PBEsol run on tetragonal HfSc2Al [P4/mmm, tetragonal] finished: intrinsic resistivity at 300 K = 40 μΩ·cm
HSE06 run on CoIn [Pm-3m], on the lattice of RhIn finished: average DOS within approximately ±0.2 eV of the Fermi level = 0.552 states/eV per atom, DOS spin polarization near EF = -73.58 %, highest spin magnetic moment among all atomic sites = 1.779 Bohr magnetons
AM05 run on cubic AgAuNi2 [Fm-3m, cubic], cell parameters taken from Ni2AuSn finished: magnetic moment per atom = 0.1 Bohr magnetons per atom
r2SCAN run on rhombohedral ordered W0.5Mo0.5O3 [R3m, rhombohedral], -1% uniaxial strain parallel to [0001] finished: elastic strain energy = 0.659 meV/atom, uniaxial stress (+ tensile, − compressive) = -1.495 GPa